{"formula": "CrSi", "sg": "P213", "case": "-1.5% biaxial strain in the (111) plane", "xc": "BEEF-vdW", "density of states within about 0.2 eV of the Fermi energy [states/eV per atom]": 1.068, "strain-induced change in total energy [meV/atom]": 7.502, "direction-averaged in-plane stress σip (positive for tension) [GPa]": -6.699}